At the r2SCAN+rVV10 with HSE06 band edges level, an Ag (111) contact to 1L BiOI (remark: this method failed a lab check: a barrier's change between two contacts, against spectra) shows a barrier height ΦBp of 2.624 eV. According to r2SCAN with hybrid band edges, an a-Ti0.8Ta0.2O2.1/4H-SiC gate stack (remark: a learned potential made the glass) has a ΔEv (barrier for holes) of 1.935 eV. According to r2SCAN with HSE06 band edges, the a-HfO2–crystalline Zr3W interface, with 4.5 O/nm² at the interface (remark: a learned potential made the glass; doubtful) has a barrier height ΦBp of 4.419 eV. At the r2SCAN with hybrid band edges level, an a-Y0.8Ta0.2O1.03N0.44/4H-SiC gate stack (remark: a learned potential made the glass) shows a ΔEv (barrier for holes) of 1.175 eV. At the r2SCAN with hybrid band edges level, an a-Si0.6Al0.4O1.54N0.17/4H-SiC gate stack (remark: a learned potential made the glass) shows a ΔEv (barrier for holes) of 2.618 eV. According to r2SCAN with HSE06 band edges, the a-Al2O3–largely disordered Au3Zr interface (remark: a learned potential made the glass; doubtful) has a barrier height ΦBp of 4.392 eV. At the r2SCAN with HSE06 band edges level, the a-Al2O3–crystalline CdMo interface (remark: a learned potential made the glass; doubtful) shows a barrier height ΦBp of 4.563 eV. At the r2SCAN with HSE06 band edges level, the a-Al2O3–crystalline Rh3Ta interface, with 7 O/nm² at the interface (remark: a learned potential made the glass; doubtful) shows a barrier height ΦBp of 2.617 eV. According to r2SCAN with HSE06 band edges, crystalline NbVC2 on amorphous Al2O3 with 2 O/nm² between them (remark: a learned potential made the glass; doubtful) has a barrier height ΦBp of 2.97 eV. According to r2SCAN with hybrid band edges, amorphous La0.9Ca0.1O1.45 on GaN (remark: a learned potential made the glass) has a ΔEv (barrier for holes) of 0.152 eV. At the r2SCAN with HSE06 band edges level, the a-Al2O3–crystalline Zr3HfC4 interface (remark: a learned potential made the glass; doubtful) shows a barrier height ΦBp of 3.804 eV. According to r2SCAN with hybrid band edges, an a-P0.8La0.2O2.3/4H-SiC gate stack (remark: a learned potential made the glass) has a ΔEv (barrier for holes) of 1.251 eV. At the r2SCAN with hybrid band edges level, an a-Ta0.8Y0.2O1.4N0.6/GaN gate stack (remark: a learned potential made the glass) shows a ΔEv (barrier for holes) of 0.252 eV. At the r2SCAN with HSE06 band edges level, the a-SiO2–Mg3Re interface (remark: a learned potential made the glass; doubtful) shows a barrier height ΦBp of 5.952 eV. At the r2SCAN with HSE06 band edges level, the a-Al2O3–Pt3Mg interface (remark: a learned potential made the glass; doubtful) shows a barrier height ΦBp of 3.911 eV. According to r2SCAN with hybrid band edges, an a-Ba0.6Ga0.4O1.2/4H-SiC gate stack (remark: a learned potential made the glass) has a ΔEv (barrier for holes) of 1.827 eV. According to r2SCAN with HSE06 band edges, the a-ZrO2–largely disordered Mo3Ca interface, with 7 O/nm² at the interface (remark: a learned potential made the glass; doubtful) has a barrier height ΦBp of 4.197 eV. At the r2SCAN with HSE06 band edges level, the a-SiO2–Ir3Y interface (remark: a learned potential made the glass; doubtful) shows a barrier height ΦBp of 5.384 eV. According to r2SCAN with HSE06 band edges, the a-ZrO2–crystalline OsRu interface (remark: a learned potential made the glass; doubtful) has a barrier height ΦBp of 3.363 eV. According to r2SCAN with HSE06 band edges, the a-ZrO2–Cd3Ru interface (remark: a learned potential made the glass; doubtful) has a barrier height ΦBp of 4.075 eV. According to r2SCAN with hybrid band edges, an a-Zr0.6Hf0.4O1.22N0.52/4H-SiC gate stack (remark: a learned potential made the glass) has a ΔEv (barrier for holes) of 0.978 eV. At the r2SCAN with HSE06 band edges level, the a-HfO2–largely disordered Tl3Tc interface, with 2 O/nm² at the interface (remark: a learned potential made the glass; doubtful) shows a barrier height ΦBp of 3.534 eV. According to r2SCAN with HSE06 band edges, the a-ZrO2–crystalline Ti3Cd interface (remark: a learned potential made the glass; doubtful) has a barrier height ΦBp of 4.19 eV. At the r2SCAN with HSE06 band edges level, the a-HfSiO4–W3Cr interface (remark: a learned potential made the glass; doubtful) shows a barrier height ΦBp of 4.52 eV.